Simulation summary

Calculations on BaO₄I₂ (Ccce) with vdW-DF-C09 (remark: doubtful: it relaxed to a cell whose proportions differ from the given one's by over 8%) yield a ΔH_f of -1.25 eV atom⁻¹.
Calculations on Ir₂ZnGe (Fm3̄m) with rSCAN yield a ΔH_f of -0.22 eV atom⁻¹.